First-principles data

1. Al6NiCo2 in P-3m1: PET-OMat-S (machine-learned potential) energy of formation -0.35 eV per atom
2. GaInAsSb in P3m1: PBE energy of formation -0.19 eV per atom
3. AlInN2 in P3m1: MACE-MPA-0 (machine-learned potential) energy of formation -0.61 eV per atom
4. MgNaSb in P4/nmm: PBE energy of formation -0.50 eV per atom
5. Pd2GeSi in P21: SCAN (remark: doubtful: it includes the strain energy of another functional's geometry) energy of formation -0.39 eV per atom
6. NbHf2TiS8 in Cmm2: PBEsol energy of formation -1.27 eV per atom
7. PbFe4Si3 in R3: MACE-MPA-0 (machine-learned potential) energy of formation -0.01 eV per atom
8. RuIr3Si8 in C2/m: r2SCAN+rVV10 energy of formation -0.44 eV per atom
9. Cu2NI in C2: PBEsol energy of formation 0.28 eV per atom
10. Mg4HgTe5 in Imm2: PBE energy of formation -0.73 eV per atom
11. Lu3InO6 in Pm: r2SCAN energy of formation -3.28 eV per atom
12. RhFe3 in Fm-3m: PBE (remark: doubtful: it includes the strain energy of another functional's geometry) energy of formation -0.03 eV per atom
13. Si5O6 in P21/c: PBEsol (remark: doubtful: it includes the strain energy of another functional's geometry) energy of formation -1.95 eV per atom
14. Si6Ge5Sn in Cm: PET-OMAD-S (machine-learned potential) energy of formation 0.04 eV per atom
15. Mg2CdZn3Se6 in P3m1: MACE-MPA-0 (machine-learned potential) energy of formation -0.87 eV per atom
16. TaVIr2 in P4/mmm: PBEsol energy of formation -0.55 eV per atom